Computed values

| formula | case | method | remark | result |
|---|---|---|---|---|
| Nb_4 cluster on the clean Ta-terminated θ-TaN(0001) surface | most stable three-dimensional or standing geometry | PBEsol | - | min. d(Nb–Nb), intracluster 2.37 Å; shortest interatomic distance to Ta in the surface 2.76 Å; Q_Bader of the cluster 0.13 e; total Hirshfeld spin moment of the cluster 0.0 μB; E_adh (vs. isolated cluster at its as-adsorbed geometry, positive if bound) 14.29 eV |
| Nb_6/TiO2(110) (rutile, clean surface) | most stable three-dimensional or standing geometry | r2SCAN+rVV10 | depends on the slab's thickness | min. d(Nb–Nb), intracluster 2.15 Å; shortest interatomic distance to O in the surface 2.03 Å; Q_Bader of the cluster 3.39 e; total Hirshfeld spin moment of the cluster 0.0 μB; E_adh (vs. isolated cluster at its as-adsorbed geometry, positive if bound) 14.12 eV |
| a 3-atom Nb cluster on hydroxylated α-Al2O3(0001), with 15.3 bridging OH per nm² | lowest flat-lying form | r2SCAN+rVV10 | - | min. d(Nb–Nb), intracluster 2.31 Å; shortest interatomic distance to O in the surface 2.25 Å; Q_Bader of the cluster 0.31 e; total Hirshfeld spin moment of the cluster 0.5 μB; E_adh (vs. isolated cluster at its as-adsorbed geometry, positive if bound) 2.44 eV |
| a 3-atom Nb cluster on bare AlN(10-10) | lowest flat-lying form | r2SCAN+rVV10 | the flat form isn't level | min. d(Nb–Nb), intracluster 2.38 Å; shortest interatomic distance to N in the surface 2.11 Å; Q_Bader of the cluster 0.90 e; total Hirshfeld spin moment of the cluster 1.0 μB; E_adh (vs. isolated cluster at its as-adsorbed geometry, positive if bound) 9.79 eV |